Task: estimate the HSE06 on r2SCAN geometries result for an O atom (bonded to 1 Ga and 2 Zn; to 2 Ga and 1 Zn without the defect; 2.40 Å from the defect) at an O vacancy (charge +2; the missing O was bonded to 1 In, 1 Ga and 2 Zn; nearest metals Zn at 2.2 Å, Zn at 2.4 Å, In at 2.4 Å, Ga at 3.0 Å and In at 3.6 Å) in amorphous InGaZnO4 (remark: such values missed their lab check; a learned potential made the glass; includes a lasting rearrangement of the glass).
Answer: ¹⁷O quadrupole coupling constant (C_Q) 5.66 MHz